Calculated properties

When triclinic PdPtS₈Sn₂ [P1̄, #2] is calculated with rVV10, the min. optical phonon freq. at Γ (imag. as negative) is 70.12 1/cm.
We ran DFT-HSE06 on rhombohedral BiRbSTe [R3m, #160] and found that its theoretical E_g^dir is 2.003 eV.
We ran DFT-r2SCAN on rhombohedral O₆TiZn₂Zr [R3, #146] and found that its harmonic mean of the directional hole effective masses is 2.618 m_e.
When rhombohedral MgPb₃SnTe₅ [R3m, #160] is calculated with r2SCAN+SOC (remark: doubtful: it includes the strain energy of another functional's geometry), the formation enthalpy is -0.48 eV per atom.